DFT results

[GGA-PBEsol] C6FeMn2N6 (P-31m), V(Mn)^× center, 30-atom cell: mean outward shift of the defect site's first shell of neighbours = 0.333 Å, largest shift of a host atom = 0.445 Å
[r²SCAN] Ga3AlBAs5 (Imm2), (100) surface, 7.7 Å film: calculated smallest direct gap = 0.961 eV
[GGA-PBEsol] CuPd3Zn (Cmcm) (remark: without LO-TO splitting): highest zone-center phonon = 236 cm-1
[r²SCAN] α-Br2Ga, (001) surface plane, 15.0 Å film: surface energy = 0.05 J/m2
[HISS] Pt3TeS4Se, neutral Se-on-S antisite (site 2 of 2) in a sheet, 36-atom cell (remark: doubtful): electron affinity = 3.67 eV
[r²SCAN] Mn2AgAl3 (P4/mmm): formation energy = -0.23 eV/atom
[PET-MAD-S 1.6 (machine-learned potential)] AsLa2Se (P4/mmm): elastic constant C44 = 24.05 GPa, Poisson's ratio (Hill average) = 0.258, longitudinal speed of sound in a polycrystal = 4.330 km/s, transverse speed of sound in a polycrystal = 2.471 km/s, elastic Debye temperature = 266.6 K
[MGGAC] GeTaV (Pnma): density of states within about 0.4 eV of the Fermi level = 0.408 states/eV per atom